## Al<sub>2</sub>B<sub>2</sub>GaInSb<sub>6</sub> [Cm]
BLYP results
remark: doubtful: it includes the strain energy of another functional's geometry
enthalpy of mixing ΔH<sub>mix</sub> from the P3m1 end members InAlBSb<sub>3</sub> and GaAlBSb<sub>3</sub>: 3.885 meV atom⁻¹

## Ti2MoAu [Ama2]
r2SCAN results
E<sub>f</sub>: -0.29 eV per atom

## CoPt<sub>2</sub>NiSi<sub>2</sub> (cobalt platinum nickel silicide) [R3m], ε<sub>biax</sub> = +1.5% in the (0001) plane, all other strains zero
r2SCAN results
softest optical mode frequency at q = 0 (negative if unstable): 93.74 cm-1

## Cd<sub>3</sub>Se<sub>2</sub>Te<sub>3</sub>Zn<sub>2</sub> [Imm2]
SevenNet-0 (machine-learned potential) results
softest optical mode frequency at q = 0 (negative if unstable): 27.26 cm-1

## In<sub>2</sub>Ga<sub>2</sub>AlSb<sub>5</sub> (indium gallium aluminum antimonide) [I-4m2]
HSE06 results
electron effective mass: 0.04 m_0

## In<sub>4</sub>KRbTe<sub>4</sub>Tl<sub>2</sub> [C2/m], constrained to the RbKTl<sub>2</sub>Au<sub>4</sub>Te<sub>4</sub> lattice
PBEsol results
remark: without LO-TO splitting
highest-frequency Γ mode without LO–TO splitting: 166 cm-1

## theta-MnN [I4/mmm], +3% [110] uniaxial strain
r2SCAN+rVV10 results
atomic volume: 9.2 Å^3/atom

## AcBrMgSi [R-3m], constrained to the MgAcGeBr lattice
LDA results
calculated E<sub>g</sub>: 0.79 eV